Computed values

With optB88-vdW, we obtain for Hf3Ga2 (P4/mbm) (+1% biaxial strain in the (001) plane) a calculated electronic band gap of 0.00 eV.

With HSE, we obtain for ordered PbSn$_2$Mg$_{0.5}$Cd$_{0.5}$Te$_4$ (Fmmm) a calculated electronic band gap of 0.00 eV.

Calculations on Sr5Ba (P4/mmm) with HSE yield a calculated electronic band gap of 0.00 eV.

With DFT-LDA, we obtain for Mg4RuAg3 (P4/mmm) a calculated electronic band gap of 0.00 eV.

Calculations on ordered Ga$_{0.75}$Al$_{0.25}$Te$_{0.25}$Se$_{0.75}$ (P3m1) with DFT-LDA yield a calculated electronic band gap of 0.50 eV.

With HSE, we obtain for Li$_2$BeSnSe$_4$ (I-4) a calculated electronic band gap of 2.89 eV.

Calculations on HfZr$_5$Se$_6$ (P-62m) with TM yield a calculated electronic band gap of 0.00 eV.

With r²SCAN, we obtain for La$_4$NiO$_8$ (Cmmm) a calculated electronic band gap of 1.06 eV.

Calculations on Cs$_2$KCoC$_6$N$_6$ (Fm-3m) with HSE yield a calculated electronic band gap of 6.83 eV.

Calculations on Fe5Ge2 (Ibam) (+2% biaxial strain in the (001) plane) with HSE yield a calculated electronic band gap of 0.00 eV.

Calculations on KAlSe2 (I4/mcm) with HSE yield a calculated electronic band gap of 3.93 eV.

Calculations on Ti$_3$Mg (Pm-3m) with r²SCAN yield a calculated electronic band gap of 0.00 eV.

With WC, we obtain for AlCo3 (Pm-3m) (spins parallel) a calculated electronic band gap of 0.00 eV.

Calculations on Cu2HgSiS2TeSe (P1) with r2SCANh yield a calculated electronic band gap of 1.05 eV.

With HSEsol, we obtain for Sc$_2$TaCo (Imm2) (biaxial ε$_∥$ = +2%, (010) plane) a calculated electronic band gap of 0.00 eV.

With PBEsol+SOC, we obtain for VCuCd$_2$ (P4/mmm) (remark: not the ground state) a calculated electronic band gap of 0.00 eV.